Computed values

HSE06 on r2SCAN geometries run on amorphous InGaZnO4 (cooled at 3 K/ps), Zn atom (bonded to 4 O; 3.72 Å from the defect) at an O vacancy holding one H (charge -1; as H on metal; the missing O was bonded to 1 In, 1 Ga and 1 Zn; nearest metals In at 1.7 Å, Ga at 1.8 Å, Zn at 2.1 Å, Zn at 2.8 Å and Ga at 3.1 Å) (remark: such values missed their lab check; a learned potential made the glass; metals trap two of the electrons, and in HSE06 such forms are almost never as stable as charge +1) finished: quadrupole coupling C_Q of ⁶⁷Zn = 17.0 MHz